Calculations on the etch step (*Si)SiF3 + Cl(g) → *Si• + SiClF3(g) (Cl• breaking the last Si-Si back bond; once the site has reacted with 2 F2) on Si(111), with one F on each top Si atom (1.15 nm² cell) with RPBE//r2SCAN+rVV10 (remark: not checked against measurements; an adsorbed atom starts beneath the surface; its electronic state is in doubt; without the halogen atom's spin-orbit coupling) yield a reaction energy (from the separated reactants to the adsorbed products, before desorption) of -3.25 eV.